DFT results

At the RPBE level, Sn substituting for Al at the (211) twin boundary of θ-CuAl2 (1.36 solute atoms per nm²) (remark: not checked against measurements; may include another fault beside the boundary) shows a lowest segregation energy relative to the same kind of site in bulk CuAl2 (negative if bound) of -0.10 eV.